Calculated properties

We ran r2SCAN on Ge2 Ho2 Os1 (space group No. 12) and found that its Ho 5d projected DOS at the Fermi level (states/eV per Ho atom) is 0.62, its Os 5d projected DOS at the Fermi level (states/eV per Os atom) is 0.49, its Ge 4s projected DOS at the Fermi level (states/eV per Ge atom) is 0.012 and its Ge 4p projected DOS at the Fermi level (states/eV per Ge atom) is 0.16.
We ran r2SCAN+rVV10 on YAgUS4 (space group Imma) and found that its Ag 4d projected DOS at the Fermi level (states/eV per Ag atom) is 0.003, its Y 4d projected DOS at the Fermi level (states/eV per Y atom) is 0.067, its U 6d projected DOS at the Fermi level (states/eV per U atom) is 0.019, its U 5f projected DOS at the Fermi level (states/eV per U atom) is 0.46 and its S 3p projected DOS at the Fermi level (states/eV per S atom) is 0.014.
When Ni1 Pt1 Ta1 V1 (space group No. 47) is calculated with r2SCAN, the Ta 5d projected DOS at the Fermi level (states/eV per Ta atom) is 0.54, the V 3d projected DOS at the Fermi level (states/eV per V atom) is 1.19, the Ni 3d projected DOS at the Fermi level (states/eV per Ni atom) is 0.51 and the Pt 5d projected DOS at the Fermi level (states/eV per Pt atom) is 0.26.
When Zr3Pd2PtAl3 (space group P-62m) is calculated with r2SCAN, the Zr 4d projected DOS at the Fermi level (states/eV per Zr atom) is 0.49, the Pd 4d projected DOS at the Fermi level (states/eV per Pd atom) is 0.13, the Pt 5d projected DOS at the Fermi level (states/eV per Pt atom) is 0.088 and the Al 3p projected DOS at the Fermi level (states/eV per Al atom) is 0.16.
When In1 Pt9 Zn2 (space group No. 123) is calculated with r2SCAN, the Pt 5d projected DOS at the Fermi level (states/eV per Pt atom) is 0.84, the Zn 3d projected DOS at the Fermi level (states/eV per Zn atom) is 0.016, the In 5s projected DOS at the Fermi level (states/eV per In atom) is 0.18 and the In 5p projected DOS at the Fermi level (states/eV per In atom) is 0.12.
We ran r2SCAN on O6 Pb1 Re2 (space group No. 166) and found that its Pb 6s projected DOS at the Fermi level (states/eV per Pb atom) is 0.002, its Pb 6p projected DOS at the Fermi level (states/eV per Pb atom) is 0.093, its Re 5d projected DOS at the Fermi level (states/eV per Re atom) is 0.77 and its O 2p projected DOS at the Fermi level (states/eV per O atom) is 0.12.
When Cu5 Pd1 Pt2 (space group No. 139) is calculated with r2SCAN, the Pd 4d projected DOS at the Fermi level (states/eV per Pd atom) is 0.17, the Pt 5d projected DOS at the Fermi level (states/eV per Pt atom) is 0.32 and the Cu 3d projected DOS at the Fermi level (states/eV per Cu atom) is 0.14.
We ran r2SCAN on CaSc (space group P4/nmm) and found that its Ca 3d projected DOS at the Fermi level (states/eV per Ca atom) is 0.50 and its Sc 3d projected DOS at the Fermi level (states/eV per Sc atom) is 0.82.
We ran r2SCAN on PtGe$_{2}$ (platinum digermanide) (space group No. 2) and found that its Pt 5d projected DOS at the Fermi level (states/eV per Pt atom) is 0.19, its Ge 4s projected DOS at the Fermi level (states/eV per Ge atom) is 0.061 and its Ge 4p projected DOS at the Fermi level (states/eV per Ge atom) is 0.22.
We ran r2SCAN on Hf3 N8 Nb1 Sc3 (space group No. 166) and found that its Sc 3d projected DOS at the Fermi level (states/eV per Sc atom) is 0.25, its Hf 5d projected DOS at the Fermi level (states/eV per Hf atom) is 0.25, its Nb 4d projected DOS at the Fermi level (states/eV per Nb atom) is 0.28 and its N 2p projected DOS at the Fermi level (states/eV per N atom) is 0.060.
When SrPtGaAl2 (space group I4mm) is calculated with r2SCAN, the Sr 4d projected DOS at the Fermi level (states/eV per Sr atom) is 0.36, the Pt 5d projected DOS at the Fermi level (states/eV per Pt atom) is 0.21, the Ga 4s projected DOS at the Fermi level (states/eV per Ga atom) is 0.030, the Ga 4p projected DOS at the Fermi level (states/eV per Ga atom) is 0.39 and the Al 3p projected DOS at the Fermi level (states/eV per Al atom) is 0.30.
When Sr2ScAg3Sn4 (space group P-4m2) is calculated with r2SCAN, the Sr 4d projected DOS at the Fermi level (states/eV per Sr atom) is 0.20, the Sc 3d projected DOS at the Fermi level (states/eV per Sc atom) is 0.68, the Ag 4d projected DOS at the Fermi level (states/eV per Ag atom) is 0.069, the Sn 5s projected DOS at the Fermi level (states/eV per Sn atom) is 0.041 and the Sn 5p projected DOS at the Fermi level (states/eV per Sn atom) is 0.44.